We ran PBEsol+SOC on PtTe (P6_3/mmc) and found that its electronic density of states near the Fermi level (within about 0.4 eV) is 0.564 states/eV per atom.
When KNaYb2Se4 (P-6m2) (1 + 1 superlattice) is calculated with DFT-r2SCAN, the electron effective mass is 0.52 m0.
We ran SG4 on ordered Ta0.5Nb0.5Mo4 (P4/n) ((2,2) superlattice) and found that its electronic density of states near the Fermi level (within about 0.4 eV) is 0.527 states/eV per atom.
When CdSiAsP (P-4) ((2,2) superlattice) is calculated with CAM-B3LYP, the theoretical Eg is 4.5 eV.